We ran LAK on r2SCAN geometries on Te-substituted GaSb (F-43m, 1.56% Te occupancy on the Sb site, 2.7×10²⁰ cm⁻³) (periodic impurity array (q = 0), undoped r2SCAN+rVV10 latt. params., w/o SOC) (remark: not checked against measurements) and found that its energy shift on doping of the lowest component of the split conduction band minimum is -0.077 eV, its lowest-sublevel spectral weight of the split conduction band minimum (CBM) is 76 %, its shift with doping of the next-to-lowest level of the split conduction band minimum (CBM) is 0.054 eV and its spectral weight of the second-lowest CBM-derived level is 21 %. When an O atom (bonded to 2 In and 2 Zn; 3.74 Å from the defect) at interstitial H (charge -1; as H on metal; nearest metals Zn at 1.7 Å, In at 1.9 Å, Zn at 2.7 Å, Zn at 2.8 Å and Zn at 3.0 Å) in non-crystalline In-Zn oxide of metal composition In:Zn = 1:5 is calculated with LAK on r2SCAN geometries (remark: such values missed their lab check; a learned potential made the glass; usually not the lowest form at this charge; includes a lasting rearrangement of the glass), the ¹⁷O QCC (C_Q) is -2.66 MHz. When monoclinic (P21/c) HfO2 with Sc on 12.5% of the cation sites and compensating vacancies on 3.12% of the O sites (clamped to the polar phase's (001) plane at +2% biaxial strain, in its own lowest orientation, one quasi-random Hf28Sc4O62 cell) is calculated with HSE06 on r2SCAN+rVV10 geometries (remark: not checked against measurements), the total energy relative to the ferroelectric orthorhombic (Pca2_1) film is -92.6 meV per formula unit. We ran B2GP-PLYP-D3(BJ)//ωB97X-D3(BJ) on gaseous CoCp(CO)(NMe3)⁺ (doublet, cation of: carbonyl(cyclopentadienyl)(trimethylamine)cobalt) (remark: spin-contaminated) and found that its electronic energy of the S = 3/2 state relative to the S = 1/2 state is 0.65 eV. We ran ωB97X-D3(BJ) on the metathesis reaction Hf(CH₃)Cl₃ + Al(CH₃)₃ → Hf(CH₃)₂Cl₂ + Al(CH₃)₂Cl in the gas phase and found that its entropy change of the reaction at 298 K and 1 bar is 16.6 J/(mol K) and its reaction zero-point energy change ΔE_ZPE is -1.8 kJ/mol. When gaseous Fe(acac)2 (name: bis(acetylacetonato)iron) is calculated with binary-encounter-Bethe (BEB) theory on Hartree-Fock orbitals with an ωB97M-V threshold (remark: not checked against measurements), the electron-impact ionization rate constant (Maxwellian EEDF, T_e = 2 eV) is 6.7e-16 m³/s, the electron-impact ionization rate constant (Maxwellian EEDF, T_e = 3 eV) is 4.9e-15 m³/s, the electron-impact ionization rate constant (Maxwellian EEDF, T_e = 5 eV) is 3.2e-14 m³/s and the electron-impact ionization rate constant (Maxwellian EEDF, T_e = 10 eV) is 1.8e-13 m³/s. When hydroxylated wurtzite ZnO(0001) (5.6 bridging OH per nm²) with adsorbed NF₃ (coverage 0.92 per nm², reacted: split into NO (with O from the surface, on O) and 3 × F (on Zn), 3 F-N bonds opened) is calculated with ωB97M-V//r2SCAN+rVV10 (remark: not checked against measurements; the slab has an unscreened polarization field; other products may be lower), the ΔE_ads, reactive, from the gas phase (exothermic < 0) is -6.08 eV. We ran r2SCAN on an O atom (bonded to 3 Ga at 1.86 to 1.91 Å) in non-crystalline In-Ga oxide of metal composition In:Ga = 1:1 (undefected host, quenched structure no. 8) (remark: such values missed their lab check; a learned potential made the glass) and found that its ¹⁷O QCC (C_Q) is 6.48 MHz and its η_Q is 0.23.